Calculated properties

Compound & Symmetry & System & experiment & Theory & Remark & Result \\
\hline
Pd4Si & Cmmm & - & - & r²SCAN & - & spectral reflectance at 589 nm 52.59 %; optical constant n at 589 nm 2.699; k (589 nm) 3.015; k (193 nm) 1.587 \\
BaSrCd$_{2}$Bi$_{2}$H$_{2}$ & P2$_{1}$/m & 2/2 SL & - & GGA-PBEsol & - & spectral reflectance at 589 nm 47.03 %; optical constant n at 589 nm 4.610; optical constant n at 193 nm 0.831; k (193 nm) 1.655 \\
TiAuGeSi & P4/nmm & - & - & MN15-L & - & spectral reflectance at 589 nm 58.91 %; optical constant n at 193 nm 1.300; k (193 nm) 2.460 \\
V$_{5}$Pd & P4/mmm & - & - & r²SCAN & - & spectral reflectance at 589 nm 59.53 %; optical constant n at 193 nm 0.992 \\
InAl$_{2}$NAsP & Pm & 1/1 SL & - & EV93 & - & spectral reflectance at 589 nm 26.69 %; optical constant n at 589 nm 3.108; k (589 nm) 0.287; optical constant n at 193 nm 1.860; k (193 nm) 2.345 \\
Cu$_{3}$Ni$_{3}$Sn$_{2}$ & P$\bar{6}$m2 & 1/1 SL & - & LDA & - & spectral reflectance at 589 nm 53.36 %; optical constant n at 589 nm 2.569; k (589 nm) 3.049; optical constant n at 193 nm 1.493; k (193 nm) 2.153 \\
BaAg$_{2}$ & P6/mmm & - & - & r²SCAN & - & spectral reflectance at 589 nm 60.32 %; optical constant n at 589 nm 1.699; k (589 nm) 3.137; k (193 nm) 1.308 \\
Al2SnBi2 & I4/mmm & - & - & LDA & - & spectral reflectance at 589 nm 81.31 %; optical constant n at 589 nm 1.844; k (589 nm) 5.601; optical constant n at 193 nm 0.374; k (193 nm) 2.025 \\
MoAs$_{2}$ (molybdenum diarsenide) & P6$_{3}$/mmc & - & - & TASK & - & spectral reflectance at 589 nm 43.25 %; optical constant n at 589 nm 4.338; k (589 nm) 1.442; optical constant n at 193 nm 1.596; k (193 nm) 2.807 \\
Cr$_{2}$CN & C2/m & 2/2 SL & - & GGA-PBEsol & - & spectral reflectance at 589 nm 65.07 %; optical constant n at 589 nm 3.414; k (589 nm) 4.429; optical constant n at 193 nm 2.204; k (193 nm) 2.396 \\
Nb$_{5}$Pd & P4/mmm & - & - & WC & - & spectral reflectance at 589 nm 65.05 %; optical constant n at 589 nm 2.898; k (589 nm) 4.239; optical constant n at 193 nm 0.814; k (193 nm) 2.647 \\
BaSrMgZnSi$_{2}$ & Pmm2 & 1/1 SL & - & r²SCAN+rVV10 & - & spectral reflectance at 589 nm 50.97 %; k (589 nm) 2.470; optical constant n at 193 nm 0.748; k (193 nm) 1.815 \\
MnNiSeS & Pmm2 & 1/1 SL & - & r²SCAN+rVV10 & - & spectral reflectance at 589 nm 41.31 %; optical constant n at 589 nm 2.430; k (589 nm) 2.190; optical constant n at 193 nm 1.623; k (193 nm) 1.408 \\
MnPtSe$_{2}$S$_{2}$ & P2$_{1}$/m & 2/2 SL & - & rev-vdW-DF2 & - & spectral reflectance at 589 nm 50.28 %; optical constant n at 589 nm 3.663; k (589 nm) 2.779; optical constant n at 193 nm 1.604; k (193 nm) 1.366 \\
TaVPd & P2$_{1}$/m & 2/2 SL & - & r²SCAN & - & spectral reflectance at 589 nm 59.59 %; optical constant n at 589 nm 3.492; k (589 nm) 3.794; optical constant n at 193 nm 1.292; k (193 nm) 2.465 \\
LaRu$_{2}$AsSi & I4mm & - & - & r²SCAN & - & spectral reflectance at 589 nm 45.05 %; optical constant n at 589 nm 3.645; k (589 nm) 2.227; optical constant n at 193 nm 2.034; k (193 nm) 1.998 \\
Ir2SnGe & P-6m2 & 1 + 1 superlattice & - & r²SCAN & - & spectral reflectance at 589 nm 64.05 %; optical constant n at 589 nm 2.089; k (589 nm) 3.701; optical constant n at 193 nm 1.879; k (193 nm) 2.709 \\
Ag$_{5}$Pd$_{5}$Sn$_{2}$ & Pmmm & 1/1 SL & - & GGA-PBEsol & doubtful: two programs disagree under PBEsol & spectral reflectance at 589 nm 66.94 %; k (589 nm) 3.822; optical constant n at 193 nm 1.354 \\
MgCu$_{2}$SnSe$_{4}$ & P$\bar{4}$2m & - & - & r²SCAN & - & spectral reflectance at 589 nm 22.72 %; optical constant n at 589 nm 2.585; k (589 nm) 0.727; optical constant n at 193 nm 2.425; k (193 nm) 1.835 \\
Zn$_{2}$C & Fm$\bar{3}$m & - & - & GGA-PBEsol & - & spectral reflectance at 589 nm 41.84 %; k (589 nm) 1.624; optical constant n at 193 nm 1.884; k (193 nm) 3.042 \\
Nb5V5Pd2 & Pmma & 2 + 2 superlattice & - & GGA-PBEsol & - & spectral reflectance at 589 nm 62.26 %; optical constant n at 589 nm 3.060; optical constant n at 193 nm 0.926; k (193 nm) 2.392 \\
NiPdSi & P4/nmm & - & - & GGA-PBEsol & - & spectral reflectance at 589 nm 52.62 %; optical constant n at 589 nm 2.800; k (589 nm) 3.033; optical constant n at 193 nm 1.673; k (193 nm) 1.926 \\
NiHgGa & P42/mmc & - & - & GGA-PBEsol & - & spectral reflectance at 589 nm 47.07 %; optical constant n at 589 nm 3.249; k (589 nm) 2.549; optical constant n at 193 nm 0.971; k (193 nm) 1.866 \\
BaSrAu$_{2}$As$_{2}$ & P$\bar{3}$m1 & 1/1 SL & - & optPBE-vdW & - & spectral reflectance at 589 nm 49.82 %; optical constant n at 589 nm 4.160; k (589 nm) 2.556; optical constant n at 193 nm 1.617; k (193 nm) 1.679 \\
BaSrMg$_{2}$Si$_{2}$ & P4mm & - & - & r²SCAN+rVV10 & - & spectral reflectance at 589 nm 51.13 %; optical constant n at 589 nm 4.788; k (589 nm) 2.386; optical constant n at 193 nm 0.765; k (193 nm) 1.706 \\
InN (indium mononitride) & P4$_{2}$/mnm & - & InN (wurtzite, P63mc): refractive index = 2.9 (300 K) & GAM & - & spectral reflectance at 589 nm 21.20 %; optical constant n at 589 nm 2.565; k (589 nm) 0.559; optical constant n at 193 nm 1.912; k (193 nm) 1.174 \\
BaSrZn$_{2}$Si$_{2}$ & P4mm & - & - & r²SCAN+rVV10 & - & spectral reflectance at 589 nm 51.66 %; optical constant n at 589 nm 4.931; k (589 nm) 2.371; optical constant n at 193 nm 0.839; k (193 nm) 1.851 \\
TiSeS & P$\bar{4}$m2 & 2/2 SL & - & r²SCAN & - & spectral reflectance at 589 nm 35.54 %; optical constant n at 589 nm 2.473; k (589 nm) 1.812; optical constant n at 193 nm 1.026; k (193 nm) 1.562 \\
LaYAl$_{2}$O$_{6}$ & P4/mmm & 1/1 SL & - & GW (G₀W₀@HSE06) & - & spectral reflectance at 589 nm 10.81 %; optical constant n at 589 nm 1.980; k (589 nm) 0.000 \\
BaCdBiH & P4/nmm & - & - & rev-vdW-DF2 & - & spectral reflectance at 589 nm 50.40 %; optical constant n at 589 nm 4.786; k (589 nm) 2.263; optical constant n at 193 nm 0.817; k (193 nm) 1.587 \\
IrGe & P6$_{3}$/mmc & - & - & WC & - & spectral reflectance at 589 nm 64.76 %; optical constant n at 589 nm 1.907; k (589 nm) 3.632; optical constant n at 193 nm 2.022; k (193 nm) 2.659 \\
Mg$_{2}$SnGeO$_{6}$ & C2/m & 1/1 SL & - & G0W0+BSE & - & spectral reflectance at 589 nm 10.55 %; optical constant n at 589 nm 1.962 \\